r2SCAN predicts that the (10-11) surface of CaLa3Rh4O14 in R-3m has a surface energy of 1.01 J/m². r2SCAN gives the (03-32) facet of indium tellurate in P321 a surface energy of 1.39 J/m². PBEsol gives the (211) surface of Ta13Nb2 in P42/mnm a surface energy of 2.88 J/m². r2SCAN gives the (116) facet of Pd$_{2}$Cu$_{11}$Zn$_{7}$ in I4/mmm a surface energy of 1.48 J/m². r2SCAN gives the (40-41) facet of SbAs$_{3}$O$_{6}$ in R3c (remark: perhaps lowered by a distortion) a surface energy of 0.21 J/m². r2SCAN predicts that the (111) facet of LaAsF in Cmce has a surface energy of 0.52 J/m². r²SCAN+rVV10 predicts that the (110) facet of TiSb$_{2}$O$_{5}$ in C2/c has a surface energy of 0.31 J/m². r2SCAN predicts that the (01-15) facet of AlHfTe$_{3}$ in R-3 has a surface energy of 0.15 J/m². r2SCAN predicts that the (011) facet of zinc silicate-III has a surface energy of 0.88 J/m². PBEsol predicts that the (321) facet of Sr$_{4}$Ga$_{10}$Sn$_{13}$ in I-43m (remark: perhaps lowered by a distortion) has a surface energy of 0.56 J/m². r2SCAN predicts that the (11-20) facet of BaSr$_{3}$In$_{6}$Ga$_{2}$Ge$_{15}$ in R3 (remark: perhaps lowered by a distortion) has a surface energy of 0.67 J/m². r2SCAN gives the (112) facet of Zr$_{5}$Cu$_{4}$ in I4/mmm a surface energy of 1.82 J/m². r²SCAN+rVV10 gives the (10-1) surface of PbAs2Te4 in C2/c a surface energy of 0.28 J/m². r2SCAN predicts that the (10-1) facet of Ca$_{2}$Te$_{7}$O$_{16}$ in C2 has a surface energy of 0.43 J/m². r2SCAN predicts that the (010) facet of Pb$_{2}$GeTa$_{4}$O$_{13}$ in P2$_{1}$ (remark: may be polar) has a surface energy of 1.08 J/m². r²SCAN+rVV10 gives the (210) facet of ZnBeTe$_{2}$ in Pna2$_{1}$ a surface energy of 0.46 J/m².